Simulation summary

Compound	System	Theory	Remark	Energy of the activated complex relative to the reactant in the gas phase [eV]
MoBr<sub>4</sub>* → MoBr<sub>3</sub>* + Br* on Mo(110) precovered with 10.7 CO/nm²	1.12 nm² cell	RPBE//rev-vdW-DF2	any barrier to entering the layer is left out	1.08